First-principles data

Fr₂TaOCl₅ [I4mm], (100)-oriented surface, 3.5 Å film by HISS (remark: doubtful: it includes the strain energy of another functional's geometry) -> surface energy per unit area 0.10 J/m²
Cs₂AgCl [Cmcm], (001)-oriented surface, 19.5 Å film by MACE-MPA-0 (machine-learned potential) -> surface energy per unit area 0.15 J/m²
TaMo [C2/m], (100)-oriented surface, 15.9 Å film by LDA (remark: doubtful: it includes the strain energy of another functional's geometry) -> surface energy per unit area 3.26 J/m²
Mg₂NiSi [P6₃/mmc], (11-20)-oriented surface, 6.1 Å film by PET-OMat-S (machine-learned potential) -> surface energy per unit area 1.09 J/m²
MoNiCu₂ [P4mm], (110)-oriented surface, 7.3 Å film by LDA (remark: doubtful: it includes the strain energy of another functional's geometry) -> surface energy per unit area 2.52 J/m²
Fe2Ni [Pnma], (001) surface, 11.3 Å film by EAM (force field) -> surface energy per unit area 1.93 J/m²
Sr₄BiTe₂Br [I4/mmm], (100)-oriented surface, 16.4 Å film by PBEsol -> surface energy per unit area 0.34 J/m²
Sc4Ag2CuAl [R-3m], (11-20) surface, 11.8 Å film by HSE06 (remark: doubtful: it includes the strain energy of another functional's geometry) -> surface energy per unit area 1.32 J/m²
AgGe₂As₃ [Cc], (010)-oriented surface, 18.3 Å film by r2SCAN+D3(BJ)-ATM+SOC (remark: doubtful: it includes the strain energy of another functional's geometry) -> surface energy per unit area 0.70 J/m²
Mn₂AlO₆ [P-31m], (10-10)-oriented surface, 16.3 Å film by optPBE-vdW (remark: doubtful: it includes the strain energy of another functional's geometry) -> surface energy per unit area 1.87 J/m²
SrAu2Ge2 [P4/nmm], (110) surface, 8.9 Å film by OFR2 (remark: doubtful: it includes the strain energy of another functional's geometry) -> surface energy per unit area 0.85 J/m²
Mg4PdAu2 [R-3m], (0001) surface, 21.9 Å film by PET-OMAD-S (machine-learned potential) -> surface energy per unit area 0.80 J/m²